{"compound": "silver gallium aluminum telluride Ag2GaAlTe4", "space_group": "I-4, #82", "method": "r²SCAN+rVV10", "isochoric specific heat at 298 K [J/(g K)]": 0.232}
{"compound": "alpha-HoSF", "method": "DFT-r2SCAN", "isochoric specific heat at 298 K [J/(g K)]": 0.311}
{"compound": "ThNF (thorium nitride fluoride)", "space_group": "R-3m, #166", "method": "DFT-r2SCAN", "isochoric specific heat at 298 K [J/(g K)]": 0.236}
{"compound": "tetragonal rubidium hexabromotellurate(IV)", "space_group": "I4/m, #87", "method": "r²SCAN+rVV10", "isochoric specific heat at 298 K [J/(g K)]": 0.283}
{"compound": "CdAlSbSe", "space_group": "R3m", "method": "r²SCAN+rVV10", "isochoric specific heat at 298 K [J/(g K)]": 0.274}
{"compound": "thulium nickel antimonide TmNiSb", "space_group": "F-43m, #216", "method": "DFT-r2SCAN", "isochoric specific heat at 298 K [J/(g K)]": 0.205}
{"compound": "Hf3SiO8", "space_group": "P-43m", "method": "DFT-r2SCAN", "isochoric specific heat at 298 K [J/(g K)]": 0.304}
{"compound": "scandium titanium vanadium oxide ScTi2VO6", "space_group": "P1, #1", "method": "r²SCAN+U", "isochoric specific heat at 298 K [J/(g K)]": 0.659}
{"compound": "VCu3TeS3", "space_group": "R3m, #160", "method": "DFT-r2SCAN", "isochoric specific heat at 298 K [J/(g K)]": 0.386}
{"compound": "sodium silver lead bromide NaAgPbBr4", "space_group": "Imma, #74", "method": "r²SCAN+rVV10", "isochoric specific heat at 298 K [J/(g K)]": 0.260}
{"compound": "Cs3BP2", "space_group": "C2/c, #15", "method": "r²SCAN+rVV10", "isochoric specific heat at 298 K [J/(g K)]": 0.284}
{"compound": "MgCu2SiSeS3", "space_group": "Cm, #8", "method": "DFT-r2SCAN", "isochoric specific heat at 298 K [J/(g K)]": 0.497}
{"compound": "SmTaO4", "space_group": "P2/c", "method": "DFT-r2SCAN", "isochoric specific heat at 298 K [J/(g K)]": 0.289}
{"compound": "H-neodymium borate", "method": "DFT-r2SCAN", "isochoric specific heat at 298 K [J/(g K)]": 0.405}
{"compound": "Be4TeO7", "space_group": "F-43m", "method": "DFT-r2SCAN", "isochoric specific heat at 298 K [J/(g K)]": 0.616}
{"compound": "NaGaBr4 (sodium tetrabromogallate)", "space_group": "Pnma, #62", "method": "r²SCAN+rVV10", "isochoric specific heat at 298 K [J/(g K)]": 0.349}
{"compound": "magnesium vanadium oxide MgV4O10", "space_group": "P-1, #2", "method": "r²SCAN+U", "isochoric specific heat at 298 K [J/(g K)]": 0.689}
{"compound": "lithium zinc tungsten oxide Li2ZnW2O8", "space_group": "P-1, #2", "method": "DFT-r2SCAN", "isochoric specific heat at 298 K [J/(g K)]": 0.416}
{"compound": "spinel Y2MgS4", "space_group": "Fd-3m", "method": "DFT-r2SCAN", "isochoric specific heat at 298 K [J/(g K)]": 0.482}
{"compound": "copper aluminum chromium selenide CuAl2Cr3Se8", "space_group": "R3m, #160", "method": "DFT-r2SCAN", "isochoric specific heat at 298 K [J/(g K)]": 0.356}
{"compound": "ZrCu2Te2S", "space_group": "C2/m, #12", "method": "DFT-r2SCAN", "isochoric specific heat at 298 K [J/(g K)]": 0.280}
{"compound": "Rb2MnP2S6", "space_group": "P21/c", "method": "r²SCAN+rVV10", "isochoric specific heat at 298 K [J/(g K)]": 0.500}
{"compound": "claudetite I (arsenious oxide)", "method": "r²SCAN+rVV10", "isochoric specific heat at 298 K [J/(g K)]": 0.478}
{"compound": "Sr6Te5Se", "space_group": "C2/m, #12", "method": "r²SCAN+rVV10", "isochoric specific heat at 298 K [J/(g K)]": 0.236}
{"compound": "GdSI", "space_group": "Pmmn, #59", "method": "r²SCAN+rVV10", "isochoric specific heat at 298 K [J/(g K)]": 0.225}
{"compound": "ordered In0.5Al0.5Sb", "space_group": "I-42d, #122", "method": "r²SCAN+rVV10", "isochoric specific heat at 298 K [J/(g K)]": 0.243}
{"compound": "thallium mercury bromide Tl4HgBr6", "space_group": "P4/mnc, #128", "method": "r²SCAN+rVV10", "isochoric specific heat at 298 K [J/(g K)]": 0.181}
{"compound": "MnZn2SbO6", "space_group": "P1, #1", "method": "r²SCAN+U", "isochoric specific heat at 298 K [J/(g K)]": 0.474}
{"compound": "potassium copper arsenide K3Cu3As2", "space_group": "R-3m, #166", "method": "DFT-r2SCAN", "isochoric specific heat at 298 K [J/(g K)]": 0.420}
{"compound": "strontium niobium fluoride SrNbF7", "space_group": "P2_1/m, #11", "method": "DFT-r2SCAN", "isochoric specific heat at 298 K [J/(g K)]": 0.591}
{"compound": "Fe3F8·2H2O", "space_group": "P-1, #2", "method": "r²SCAN+U", "isochoric specific heat at 298 K [J/(g K)]": 0.854}
{"compound": "Ga2Te3", "space_group": "I41md", "method": "r²SCAN+rVV10", "isochoric specific heat at 298 K [J/(g K)]": 0.230}